First-principles data

formula	space group	system	functional	remark	result	observed
monoclinic CoSBr	#12	-	r²SCAN+rVV10	-	volume 19.3 Å3/atom	-
TiPt2Ga	P63/mmc	(10-10) surface, 3.6 Å film	PBEsol	-	WF 4.48 eV	-
monoclinic I	#13	neutral xenon interstitial (Xe_i), 32-atom cell, from the pure elements	r²SCAN+D3(BJ)	doubtful: it includes the strain energy of another functional's geometry	energy of formation 1.90 eV	-
rhombohedral BiI3	R-3	-	PBEsol+D3	doubtful: it includes the strain energy of another functional's geometry	E_form -0.81 eV atom⁻¹	formation enthalpy -150 kJ/mol (298 K)
rhombohedral InGa3Al3As7	#160	neutral antisite aluminum on the arsenic sublattice (Al_As) (site 3 of 7), 42-atom cell	PBEsol	doubtful: it relaxed to a cell whose proportions differ from the given one's by over 8%	calculated electronic gap between occupied and empty levels 0.000 eV	-
tetragonal BaMgAu2Zn (100)	#119	4.3 Å film	HISS	doubtful	WF 2.81 eV	-
Nb5Ru3	P4/mmm	(110) surface, 9.0 Å film	WC	doubtful: it includes the strain energy of another functional's geometry	γ_surf 2.46 J/m^2	-
monoclinic Ga6NP3As2	#6	mercury-for-gallium substitution (Hg_Ga) (site 5 of 6), 1 in 12	r2SCAN	-	energy of substitution 1.37 eV	-